First-principles data

Cu$_5$Ge (100) (space group Cmmm), 5.5 Å slab
functional: GGA-PBEsol
surface energy σ: 1.59 J/m²

CaAl$_4$ (space group Fmmm)
functional: LDA
calculated electronic band gap: 0.00 eV

Rh3Ga (space group I4/mmm), (100) surface, 3.8 Å film
functional: r²SCAN
DOS near E$_F$ (about ±0.2 eV): 1.492 states/eV per atom

ferroelectric LiNbO3 (space group R3c), Lu substituting for Nb, 1 in 8
functional: GGA-PBEsol
remark: doubtful: the cell isn't fully relaxed
substitution energy: 3.74 eV

BiMnSe$_3$ (space group P2$_1$/m)
functional: GGA-PBEsol
formation energy: -0.33 eV/atom

V$_2$W$_5$ (001) (space group C2/m), 6.9 Å slab
functional: r²SCAN+SOC
workfunction: 3.94 eV

ordered Cd$_{0.5}$Hg$_{0.5}$S (space group Pmc2$_1$), S-site Te (site 2 of 2), 1-in-16 replacement
functional: r²SCAN
substitution energy: 0.50 eV

Nb$_2$NiAl$_3$ (space group P6$_3$/mmc), neutral Al antisite on the Ni site, pure-element reservoirs, 36-atom supercell
functional: BEEF-vdW
remark: doubtful: it includes the strain energy of another functional's geometry
E$_{form}$: 0.97 eV

Ta$_5$Sb$_4$ (001) (space group I4/m), 7.0 Å slab
functional: PET-OMat-S (machine-learned potential)
surface energy σ: 1.56 J/m²

Nb$_2$Mo$_2$S$_3$Se$_5$ (space group Cm), nanosheet, number of layers: 2
functional: LDA
remark: doubtful
workfunction: 5.92 eV

PtPd$_5$Ag$_4$ (110) (space group P4/mmm), 5.9 Å slab
functional: r²SCAN
DOS near E$_F$ (about ±0.2 eV): 0.854 states/eV per atom

WNi$_3$Zn$_2$ (101) (space group P4/mmm), 5.1 Å slab
functional: MS0
remark: doubtful: it includes the strain energy of another functional's geometry
surface energy σ: 2.37 J/m²

NbMo$_3$ (space group Immm)
functional: PET-OMAD-S (machine-learned potential)
mean atomic volume: 15.8 Å^3/atom

ScZr2Al (space group P4/mmm), Hf substituting for Zr, 6.25% Hf
functional: GGA-PBEsol
DOS near E$_F$ (about ±0.4 eV): 0.942 states/eV per atom

Ti$_4$AuZnC$_2$ (space group P$\bar{6}$m2)
functional: HSE
DOS near E$_F$ (about ±0.2 eV): 0.482 states/eV per atom

Mg$_5$S$_3$TeSe (space group Imm2)
functional: PET-OMat-S (machine-learned potential)
mean atomic volume: 20.2 Å^3/atom